Al in Fm-3m, in shear on (111) along [1-10], other stresses relaxed | r2SCAN meta-GGA (remark: not checked against measurements; in r2SCAN an instability sets in before the peak) | engineering shear strain γm corresponding to the stress maximum 18.6 %
near-interface O vacancy in Al₂O₃/Si(001), in amorphous Al₂O₃, 4.3 Å from interface 1 (Al₂O₃ on the top Si(001) surface), site bonded to 3 Al | HISS (remark: one site in one model; one charge is only metastable; includes a wider rearrangement of the stack; not converged with the cell's size; an unsure charge correction; a lower structure may be missing; the same calculation in HSE06 missed its lab check) | (+2/+1) charge transition level above the Si VBM 2.33 eV
glassy MgSiO₃, reaction Si-O + H2O → Si-OH + H-O of one molecule with one Si-O bond, in the activated complex for reaction at Si in 4-fold O coordination, cleaving a typical 1.62 Å bond to O that links 2 Si at an angle of 122° | r2SCAN+rVV10 (remark: a learned potential made the glass; other bonds change too; the highest of 2 saddles; the attacked bond doesn't fully break) | distance between the attacked Si and the leaving O 1.75 Å | Si(attacked)–O(molecule) distance 2.33 Å | r(O_mol···H_transferred) 2.52 Å | distance between the leaving-group oxygen and the transferring hydrogen 1.02 Å
neutral Mo atom interacting with a neutral Ru atom in vacuum, head-on impact, CM-frame energies, lowest electronic state obtained | scalar-relativistic CCSD(T) (remark: not checked against measurements; less sure, as one determinant describes the pair poorly) | minimum internuclear distance at a collision energy of 1 eV 1.635 Å | minimum internuclear distance at a collision energy of 3 eV 1.585 Å | minimum internuclear distance at a collision energy of 10 eV 1.479 Å | minimum internuclear distance at a collision energy of 30 eV 1.325 Å | minimum internuclear distance at a collision energy of 100 eV 1.112 Å
gas-phase dissociative ionization e⁻ + AlMe(OAc) → Al(OAc) + CH3⁺ + 2 e⁻ | ωB97M-V//ωB97X-D3(BJ) (remark: not checked against measurements) | thermodynamic threshold (T = 0 K) 11.44 eV
reaction AlCpCl2* → AlCl2* + (Cp)* on Al-terminated Al3Ta(110) | harmonic transition-state theory on optB88-vdW//rev-vdW-DF2 (remark: the same calculation in rev-vdW-DF2 missed its lab check on barriers; the saddle has no imaginary mode on a rigid slab) | log10(k1/s⁻¹), forward step, T = 200 °C 6.6 | log10(k1/s⁻¹), forward step, T = 300 °C 7.7 | log10(k1/s⁻¹), forward step, T = 400 °C 8.5 | log10(k_rev/s⁻¹) at 300 °C, per site at unit coverages 10.6 | log10 of the reactive sticking coefficient at 300 °C 0.0
4H-SiC in P6₃mc, Mn replacing Si, 4H polytype, charge 0, spin 3/2, on the hexagonal site of Si, about C3v symmetry, nucleus: C with 4 Si at 1.88 to 1.89 Å, 4.77 Å from the atom with the most spin, mean of 3 alike | r2SCAN on HSE06 geometries (remark: may be spin-contaminated; in a test radical the isotropic part was over 25% off the all-electron value) | isotropic HFCC for ¹³C 2.83 MHz | ¹³C anisotropic hyperfine parameter b (A∥ = a + 2b) 0.32 MHz
atomic O adsorbed on Cu(100), with half a layer of Cl in fourfold hollows (c(2×2)), 0.99 adsorbates per nm² | RPBE (remark: not checked against measurements) | electronic adsorption energy ΔE_ads, exothermic negative -3.39 eV | adsorption energy with respect to 1/2 O₂(g) -0.49 eV
neutral K atom interacting with a neutral Br atom in vacuum, lowest-lying state found, unrestricted orbitals | scalar-relativistic r2SCAN | difference between the numbers of majority- and minority-spin electrons at 1.1 Å 2 | difference between the numbers of majority- and minority-spin electrons at 1.2 Å 0.00 | difference between the numbers of majority- and minority-spin electrons at 1.3 Å 0.00 | difference between the numbers of majority- and minority-spin electrons at 1.4 Å 2 | difference between the numbers of majority- and minority-spin electrons at 1.6 Å 0.00 | difference between the numbers of majority- and minority-spin electrons at 1.8 Å 0.00
zincblende InP in F4̄3m, As replacing In, using elemental reference phases for the atomic chemical potentials | r2SCAN+rVV10 with HSE06 band edges (remark: not checked against measurements) | formation energy (EF = Eg/2) 2.23 eV | equilibrium charge state for a mid-gap Fermi level 1 e
P42/nmc tetragonal ZrO₂ containing 3.12% gadolinium and 3.12% niobium on the metal sites, zero external stress, random alloy modelled by one Zr₃₀GdNbO₆₄ SQS | HSE06 hybrid DFT (remark: not checked against measurements) | shortest lattice parameter of the pseudocubic cell 5.082 Å | intermediate edge length of the pseudocubic cell 5.086 Å | largest pseudocubic lattice parameter 5.214 Å
InGaZnO4 in P2/m, Pt on Ga's site, with its cations ordered, net spin 1 μB at charge 0 and 0 μB at charge -1 | r2SCAN meta-GGA | total mass-weighted distortion ΔQ (0/-1) 3.37 amu^½ Å | largest shift in atomic position between the relaxed 0 and -1 charge states 0.32 Å
amorphous In-Ga-Zn oxide (In:Ga:Zn = 2:1:1), Ga atom (with a share of the trapped electrons; neighbours O at 1.89, 1.90 and 1.96 Å; nearest metal In at 2.87 Å; 1.43 Å from the defect) at an O vacancy (charge 0; the missing O was bonded to 1 In, 1 Ga and 1 Zn; nearest metals Ga at 1.4 Å, In at 1.8 Å, Zn at 2.0 Å, In at 3.6 Å and In at 3.8 Å) | HSE06 ΔSCF on r2SCAN geometries (remark: not checked against measurements; a learned potential made the glass) | ΔBE(Ga 2p) relative to the Ga mean in the defect-free film -0.55 eV
gas-phase reaction [Zr(OMe)4]2 → 2 Zr(OMe)4 | a collision-limit estimate on r2SCAN-D4//PBE0-D3(BJ) (remark: not checked against measurements) | log10 of the upper limit to the high-pressure-limit rate constant (s⁻¹) at 200 °C 3.2 | log10 of the upper limit to the high-pressure-limit rate constant (s⁻¹) at 300 °C 5.7 | log10 of the upper limit to the high-pressure-limit rate constant (s⁻¹) at 400 °C 7.5
GaP in P6₃mc, 1/3[1̄21̄0](101̄0) slip, slip between the closely spaced atomic planes, d = 1.11 Å | HSE06 on r2SCAN geometries (remark: not checked against measurements) | unstable stacking energy, atoms relaxed laterally as well as along the fault normal 1820 mJ/m²
Al3Zr in I4/mmm, off-center Cl on Zr's site, D023 structure | r2SCAN meta-GGA (remark: not checked against measurements) | ΔEf relative to the most stable Cl site (Al-rich limit set by E_f = 0 for a native defect) 0.00 eV | ΔEf relative to the most stable Cl site (Zr-rich limit set by E_f = 0 for a native defect) 1.61 eV | ΔEf relative to the most stable Cl site (midpoint chemical potentials) 0.00 eV
zincblende GaAs in F4̄3m, Ta at an interstitial site | r2SCAN with HSE06 band edges (remark: a lower state may be missing) | zero-phonon line energy E_ZPL for capture of a hole by the defect with charge +1 0.82 eV | Franck–Condon shift for hole capture at charge +1 0.22 eV | average phonon energy for hole capture in charge state +1 22 meV | lower limit on the Huang–Rhys factor for hole capture by a center of charge +1 10.0 | ΔEb (classical, nonradiative hole capture, q = +1) 0.40 eV | emission linewidth at 300 K for hole capture by the +1 charge state 0.26 eV
Si(111) capped by a monolayer of H, one on each topmost Si, etch step (*Si)SiH2F → *SiF + SiH2(g) (SiH2 leaving), 1.15 nm² surface cell | RPBE//r2SCAN+rVV10 (remark: r2SCAN+rVV10 missed its lab check on barriers; the products lie above the transition state; the saddle covers only part of the step) | activation barrier 2.46 eV
an extra Li atom in amorphous SiO2 of ordinary density, built by bond switching, charge +1, mean over cells | r2SCAN meta-GGA (remark: the glass is a bond-switching model) | Bader atomic charge of Li at the migration starting point 0.93 e | N↑ − N↓ in the initial state of migration 0 μB | shortest interatomic distance to Li in the initial state of migration 1.98 Å | E_strain(IS) of the amorphous host, migration 0.49 eV
clean Si(001)-2x1, reaction BH3(g) → BH2* + H* (dissociative adsorption) at the two atoms of one dimer (bare Ge and bare Ge), 2.36 nm² surface cell | r2SCAN+rVV10 | product-state bond length of the newly formed B–Ge bond 1.98 Å | product-state bond length of the newly formed H–Ge bond 1.55 Å
O–P bond cleavage in adsorbed PO on Co(0001), leaving O* and P* | optB88-vdW//rev-vdW-DF2 (remark: the same calculation in rev-vdW-DF2 missed its lab check) | forward activation barrier from the adsorbed reactant 0.59 eV
Pd_Mo point defect in suspended monolayer 2H-MoS₂ | rev-vdW-DF2 | thermodynamically stable charge state with the Fermi level at mid-gap 0.00 e
ligand redistribution B(CH₃)₃(g) + Zn(C₂H₅)₂(g) → B(CH₂CH₃)(CH₃)₂(g) + Zn(C₂H₅)(CH₃)(g) | CCSD(T)//ωB97X-D3(BJ) (remark: not checked against measurements) | ΔH of reaction at 298 K -11.2 kJ/mol
the gas-phase dissociative electron attachment e⁻ + SbH2(SiH3) → SbH2⁻ + SiH3 | ωB97M-V//ωB97X-D3(BJ) (remark: not checked against measurements) | thermodynamic threshold (T = 0 K) 1.15 eV